layer of O adatoms on Cu(111), 9.9 O/nm² by r²SCAN+rVV10 on rescaled rev-vdW-DF2 geometries (remark: the same calculation in rev-vdW-DF2 missed its lab check on pure metals; the layer reconstructs the surface, and other reconstructions may be lower; metastable, as a structure with a displaced host atom lies over 1 eV lower) -> mean adsorption energy per O atom, O taken from gaseous H2O minus H2, negative if exothermic 1.21 eV